DFT-LDA gives ordered Sn0.45Ge0.15Si0.4 (C2) (remark: doubtful: it includes the strain energy of another functional's geometry) an energy of mixing from Ge3Si2 and Sn3Si2 in the Imm2 structure of 7.363 meV/atom.